[r²SCAN] trigonal ZnScO (No. 143): volume per atom = 13.9 Å³/atom
[r²SCAN] CaMg(PO4)F (C2/c): formation energy per atom = -3.23 eV atom⁻¹